| Compound | Symmetry | Functional | Volume [Å³/atom] |
|---|---|---|---|
| CdSiP2 | I-42d, #122 | r2SCAN meta-GGA | 21.2 |